## IrCo2Hf2 (No. 127)
r²SCAN results
average Bader volume per Hf atom: 12.6 Å³
average Bader volume per Co atom: 14.1 Å³
average Bader volume per Ir atom: 22.3 Å³

## AmCuRa2O6 (No. 139)
r2SCAN+U results
average Bader volume per Ra atom: 25.2 Å³
average Bader volume per Cu atom: 9.7 Å³
average Bader volume per Am atom: 13.3 Å³
average Bader volume per O atom: 13.2 Å³